rhombohedral As2BeK4 [#166]; r²SCAN+rVV10; total magnetic moment per atom: 0.00 Bohr magnetons per atom
spinel Cr2HgO4; r²SCAN+U; total magnetic moment per atom: 0.86 Bohr magnetons per atom
tetragonal Be3Mn [#123]; r2SCAN; total magnetic moment per atom: 0.00 Bohr magnetons per atom
orthorhombic GeLi2MnO4 [#31]; r²SCAN+U; total magnetic moment per atom: 0.00 Bohr magnetons per atom
tetragonal Pd5SeTl [#123]; r2SCAN; total magnetic moment per atom: 0.00 Bohr magnetons per atom
triclinic AuCrO4 [#2]; r²SCAN+U; total magnetic moment per atom: 0.00 Bohr magnetons per atom
monoclinic AlFe3Mn [#14]; r2SCAN; total magnetic moment per atom: 2.17 Bohr magnetons per atom
monoclinic AlH6K3 [#14]; r2SCAN; total magnetic moment per atom: 0.00 Bohr magnetons per atom
Mg2VO4 [I41/amd]; r2SCAN (remark: the magnetic order is undecided); total magnetic moment per atom: 0.14 Bohr magnetons per atom
hexagonal HfSe [#187]; r²SCAN+rVV10; total magnetic moment per atom: 0.00 Bohr magnetons per atom
rhombohedral Ca5Se8Y3 [#166]; r²SCAN+rVV10; total magnetic moment per atom: 0.00 Bohr magnetons per atom
tetragonal CaIn5Ni [#123]; revTPSS; total magnetic moment per atom: 0.00 Bohr magnetons per atom